First-principles data

1. B2 PtAl (Pm-3m): MS2 E_f -1.0 eV/atom; vs measured: PtAl (P213): formation enthalpy -47.95 kcal/mol (298 K)
2. MgSc2Zn (P4mm): MACE-MPA-0 (machine-learned potential) E_f -0.1 eV/atom
3. NbCoMo₄ (Cmm2): vdW-DF-cx calculated bandgap 0.0 eV
4. Mg₃ZrTi₂Pd₆ (Immm): vdW-DF2 E_f -0.7 eV/atom
5. SrGaSi (I4₁md): PET-MAD-S 1.6 (machine-learned potential) (remark: without LO-TO splitting) highest optical phonon frequency at Γ 342 cm^-1
6. Ta2Hf2MoP5 (P-6m2): r²SCAN electrical resistivity at 300 K 87 μΩ·cm
7. Rb₂K₂BeAsP (R3m): PBE0 V/N 36 A^3/atom
8. MnRuNiAl (F4̄3m), +2.25% uniaxial strain along [001]: SCAN+rVV10 electronic density of states near the Fermi level (within about 0.2 eV) 0.472 states/eV per atom, mean Fermi speed 1.763 10⁵ m/s, near-EF spin polarization 82.26 %, highest spin moment of any atom 3.426 Bohr magnetons, energy relative to the unstrained structure 4.108 meV/atom, σ (uniaxial, tension positive) 4.427 GPa
9. SrMgIn₄Pd₂ (Immm): optB86b-vdW calculated bandgap 0.0 eV
10. Zr₃N₂ (R3̄c): PET-OMat-S (machine-learned potential) E_f -1.5 eV/atom
11. Ca₂RhCuGa (Imm2), at 2 GPa: HSE06 calculated bandgap 0.0 eV
12. Pd₂InF₈ (C2/m), -0.5% uniaxial strain along [010]: HISS calculated bandgap 0.0 eV
13. Cd₂ZnTe₃ (Imm2): GGA-PBEsol V/N 32 A^3/atom
14. HfTi₂SiO₈ (Imm2): HSE06 E_f -3.2 eV/atom
15. BeNa₂SnS₄ (I4̄): optB88-vdW calculated direct gap Eg,dir 2.197 eV
16. Ti₄Ga₂CN (P3̄m1): r²SCAN E_f -1.1 eV/atom
17. manganese aluminum (Pm3̄m): LDA electronic density of states near the Fermi level (within about 0.2 eV) 1.094 states/eV per atom, mean Fermi speed 2.679 10⁵ m/s, near-EF spin polarization -82.52 %, highest spin moment of any atom 1.759 Bohr magnetons; vs measured: MnAl (τ, P4/mmm): ordered moment 1.94 μB (for Mn)
18. PbSnSSe (R3m): GLLB-SC calculated bandgap 0.2 eV
19. ordered Ga₀.₂Al₀.₈P (I4̄m2): mBJ (remark: doubtful) electron band mass 0.37 m0
20. BaSrPb (F4̄3m): LC-ωPBE calculated direct gap Eg,dir 4.522 eV
21. Ga3AlSbP2N (Pmm2): GGA-PBEsol Vickers hardness predicted by an empirical model 6.556 GPa, polycrystalline P-wave velocity 5.420 km s⁻¹, transverse elastic wave velocity in the polycrystal 3.010 km s⁻¹, elastic-constant Debye temperature TD 375.4 K
22. Ba₆SeSTe₄ (C2/m): r²SCAN lowest zone-center optical phonon frequency (negative if imaginary) 46.02 cm^-1, relative permittivity εr (electronic contribution, averaged over directions) 5.129, static refractive index n(0) averaged over directions 2.265
23. BaPbF4 (P4/mmm): PBEsol+D3 E_f -3.3 eV/atom
24. Sc3RhIn2 (P4/mmm): MACE-MPA-0 (machine-learned potential) (remark: without LO-TO splitting) highest optical phonon frequency at Γ 213 cm^-1